First-principles data

| formula | space group | system | functional | remark | quasi-particle mass in units of the bare band mass |
|---|---|---|---|---|---|
| Ni2Ca2O5 | P4/mmm | +2.4% isotropic strain within the (110) plane | PBEsol+DMFT | doubtful: differences from other cells or methods may come from unequal k-meshes, smearings or other settings | 3.047 |